DFT results

PBEsol predicts that neutral Inᵢ in Ge₂InO₇Sc (C2) (33-atom cell, chemical potentials of the pure elements) has a formation energy of 3.4 eV. PBEsol gives the (100) surface plane of CaGa₄ (I4/mmm) (d_slab = 6.5 Å) a theoretical band gap of 0.0 eV. PBEsol predicts that the (112̄0) surface plane of B₄HfTa (P6/mmm) (d_slab = 7.8 Å) has a work function of 4.9 eV. r2SCAN predicts that Ni_Ta in CoTa₂ (I4/mcm) (on 1 of 16 sublattice sites) has a density of states within about 0.4 eV of the Fermi level of 0.842 states/eV per atom. SevenNet-0 (machine-learned potential) gives La_Gd in gadolinium titanate pyrochlore (on 1 of 8 sublattice sites) a substitution energy of -0.1 eV. r²SCAN0 predicts that neutral Cr_Sc in Cr₂O₆ScV (R3) (40 atoms per supercell) has a theoretical widest gap near the Fermi level of 4.290 eV, a theoretical gap between filled and empty levels of 4.290 eV, a net spin moment of the cell of 13 μB and a largest spin moment on one atom of 2.639 μB. r2SCAN predicts that Ga₂S₂Se (I4₁md) has a lattice constant a of 6.905 Å and a lattice constant c of 10.48 Å. r2SCAN predicts that the (112̄0) surface plane of La₂MgO₆V (R3̄) (d_slab = 8.3 Å) has a theoretical band gap of 0.5 eV. r²SCAN+D3(BJ) predicts that W_Nb in Cl₂NbSe₂ (P1̄) (on 1 of 6 sublattice sites) has a lattice constant a of 6.261 Å, a lattice constant b of 6.535 Å, a lattice constant c of 7.219 Å, a mean distance from the doped site to its 9 nearest neighbours of 2.599 Å and a change in volume per atom of -1.352 %. PBEsol gives neutral V_Fe (site 3 of 6) in CoFe₁₄Ge (Cmmm) (32 atoms per supercell) a density of states within about 0.4 eV of the Fermi level of 1.001 states/eV per atom, a spin polarisation near the Fermi level of -0.71 %, a net spin moment of the cell of 63.17 μB and a largest spin moment on one atom of 2.441 μB. rVV10 predicts that a sheet of Ag2RhBr6 (P-31m) (1 layer) has a cleavage energy of 0.3 J/m². r2SCAN predicts that Ga₆LaNi₃Pt (Amm2) has a mean distance from Ni to its 8 nearest neighbours of 2.521 Å.